DFT results

| crystal | symmetry | functional | mean distance between the tungsten site and the 3 closest atoms [Å] |
|---|---|---|---|
| TiWC | No. 8 | r2SCAN | 2.104 |